Q: What does rev-vdW-DF2 give for MgGeO2 (Cmc2_1, #36) (-0.75% uniaxial strain along [010])?
A: The mean electron mass is 0.42 electron masses.